{"compound": "Mg3Ag2Al4", "space_group": "C2/m", "method": "r2SCAN", "reflectance (λ = 450 nm) [%]": 76, "reflectance (λ = 550 nm) [%]": 72, "reflectance (λ = 633 nm) [%]": 74, "reflectance (λ = 650 nm) [%]": 75}
{"compound": "CoPdPt2O6", "space_group": "Cmmm", "method": "r²SCAN+U", "maximum integrated spin magnetization within an atomic sphere [μB]": 2.66}